Calculated properties

Crystal & Symmetry & Case & Functional & Remark & Result \\
\hline
In5GaP4Sb2 & Pm, No. 6 & Sn_In (site 1 of 5), 1 in 10 & DFT (PBEsol) & - & computed E_gap (HOMO-LUMO) 0.000 eV \\
Ni8InAu3Zn4 & Immm, No. 71 & - & DFT (PBEsol) & doubtful: the cell and its end members may not have kept one structure & mixing energy relative to Ni2AuZn and Ni2InZn in the I4/mmm structure -7.419 meV per atom \\
Cu3Au-type TiPt3 & - & Ag_Ti, 1 in 8 & r2SCAN+rVV10 & doubtful & ΔE_sub 2.4 eV \\
YCd2SbO6 & R3 & neutral Sb vacancy, 40-atom cell & HSE06 hybrid DFT & - & computed E_gap (HOMO-LUMO) 1.093 eV; total spin moment per cell 5 μB; largest local spin magnetic moment μ_spin 0.828 μB \\